Simulation summary

Q: What does r2SCAN meta-GGA give for ScY2Te2 in P4/mbm, No. 127?
A: The unit cell dimension a is 8.115 Å, the c-axis length is 4.036 Å, the crystal density is 5.972 g/cm^3, the mean NN distance is 3.040 Å and the separation of the closest pair of atoms is 3.028 Å.

Task: estimate the DFT (PBEsol) result for a Nb-for-Ta substitution in Heusler GaCo2Ta (1 out of 8).
Answer: unit cell dimension a 5.880 Å, mean distance between the dopant and its 8 nearest neighbours 2.553 Å and relative change in volume per atom 0.052 %

Q: What does HSE06 hybrid DFT give for Ag2SiTe3 in Cmc2_1, No. 36?
A: The unit cell dimension a is 13.23 Å, the b lattice parameter is 7.718 Å, the c-axis length is 7.202 Å, the crystal density is 5.658 g/cm^3, the mean NN distance is 2.593 Å and the separation of the closest pair of atoms is 2.477 Å.

Q: What does DFT (PBEsol) give for Fe substituting for Al (3-fold site) in NiAl3 in Pnma (2.08% Fe)?
A: The unit cell dimension a is 6.581 Å, the b lattice parameter is 7.294 Å, the c-axis length is 4.759 Å, the mean distance between the dopant and its 3 nearest neighbours is 2.527 Å and the relative change in volume per atom is -0.580 %.

Q: What does r2SCAN meta-GGA give for an I-for-Te substitution (4-fold site) in Rh3Te8 in R-3, No. 148 (1 out of 24)?
A: The unit cell dimension a is 9.270 Å, the c-axis length is 11.18 Å, the mean distance between the dopant and its 4 nearest neighbours is 2.928 Å and the relative change in volume per atom is 0.833 %.

Q: What does DFT (PBEsol) give for a Ba-for-Ti substitution in γ-titanium monoaluminide (1 out of 16)?
A: The unit cell dimension a is 2.846 Å, the c-axis length is 4.055 Å, the mean distance between the dopant and its 12 nearest neighbours is 2.987 Å and the relative change in volume per atom is 4.095 %.

Q: What does r2SCAN meta-GGA give for a B-for-O substitution in BiLa3O in R-3m, No. 166 (1 out of 7)?
A: The unit cell dimension a is 7.235 Å, the c-axis length is 8.831 Å, the mean distance between the dopant and its 6 nearest neighbours is 2.608 Å and the relative change in volume per atom is 2.309 %.

Q: What does r2SCAN meta-GGA give for a Te-for-Se substitution (next to 2 Sc and 4 Y) in ScYSe2 in P4/mmm, No. 123 (1 out of 16)?
A: The unit cell dimension a is 4.010 Å, the c-axis length is 5.650 Å, the mean distance between the dopant and its 6 nearest neighbours is 2.970 Å and the relative change in volume per atom is 1.657 %.